Q: What does LAK on r2SCAN geometries give for a Ga atom (bonded to 4 O; 3.33 Å from the defect) at interstitial H (charge +1; as a hydroxyl; nearest metals Ga at 2.4 Å, Zn at 2.4 Å, In at 3.1 Å, Ga at 3.3 Å and Ga at 3.3 Å) in amorphous InGaZnO4 with a low mass density of 5.24 g cm⁻³ (remark: such values missed their lab check; a learned potential made the glass)?
A: The ⁷¹Ga quadrupole coupling constant (C_Q) is 24.3 MHz.